According to rev-vdW-DF2, Mo(NH₃)Br₄* rearrangement to Mo(HBr)(NH₂)Br₃* over Mo/N-terminated β-Mo₂N(001) has a d_TS(N-H), breaking bond of 1.63 angstrom, a Br–H distance in the transition state, forming bond of 1.55 angstrom, a rigid-slab imaginary frequency at the first-order saddle point, given as a positive number of 129 cm⁻¹, a net charge on the adsorbate at the saddle point (Bader partitioning) of -1.02 e and a ΔZPE‡ (forward) of -0.18 eV.
According to rev-vdW-DF2, the reaction Ti(NH)Cl2* → Ti(HCl)NCl* on N/Ti-terminated TiN(100) has a d_TS(N-H), breaking bond of 2.95 angstrom, a Cl–H distance in the transition state, forming bond of 1.31 angstrom, a rigid-slab imaginary frequency at the first-order saddle point, given as a positive number of 197 cm⁻¹, a net charge on the adsorbate at the saddle point (Bader partitioning) of -0.46 e and a ΔZPE‡ (forward) of -0.09 eV.